According to HSE, La at a substitutional site (14-fold site) in omega-phase Ti (x_La = 11.1%) has an electronic density of states near the Fermi level (within about 0.4 eV) of 0.820 states/eV per atom.
According to r²SCAN, Zn substituting for Ga (next to 8 Ga and 4 Mn) in Mn2Ga3 in P4/m (1 in 18) has an electronic density of states near the Fermi level (within about 0.4 eV) of 0.440 states/eV per atom, a spin polarisation in the vicinity of the Fermi level of -17.84 %, a net spin magnetization integrated over the cell of 37.34 μB and a highest spin moment of any atom of 3.357 μB.